Simulation summary

m-HfO2 (-111) slab in vacuum (P21/c, 5 cation layers), 4 H2O(ads) per side per cell, cell area 44 Å² / r²SCAN+rVV10 (remark: not checked against measurements; some molecules are loosely bound and turn easily; sensitive to the arrangement of H) / mean bond length of OH bound to 2 cations (at the face with the higher vacuum level) 2.16 Å / mean Bader charge of OH bound to 2 cations (at the face with the higher vacuum level) -0.69 e / mean Bader charge of H2O bound to no cations (at the face with the higher vacuum level) -0.01 e / mean bond length of H2O bound to 1 cation (at the face with the higher vacuum level) 2.31 Å / mean Bader charge of H2O bound to 1 cation (at the face with the higher vacuum level) 0.01 e
gas-phase dissociative ionization e⁻ + CoCl2(NMe3) → CoCl(NMe3)⁺ + Cl + 2 e⁻ / r²SCAN-D4//ωB97X-D3(BJ) (remark: not checked against measurements) / thermochemical threshold energy at 0 K 10.83 eV